Within PBEsol + dilute-defect thermodynamics, a Si-on-Rh antisite in RhSi (rhodium silicide) (Pnma) (remark: not checked against measurements) is found to have an Arrhenius formation energy at 300 °C at exact stoichiometry of 3.00 eV, an apparent defect formation energy at 300 °C, 0.2 at.% excess Rh of 6.03 eV and an apparent defect formation energy at 300 °C, 0.2 at.% excess Si of 0.00 eV.